Simulation summary

monoclinic Fe2TiO5 (No. 9) was studied in r2SCAN+U, where its heat of formation equals -2.28 eV atom⁻¹. In experiments on Fe2TiO5 (pseudobrookite, Cmcm), the formation enthalpy is -1753.5 kJ/mol (298 K).
Within r2SCAN+U, rhombohedral PbNi2SnO6 (No. 146) is found to have a heat of formation of -1.40 eV atom⁻¹.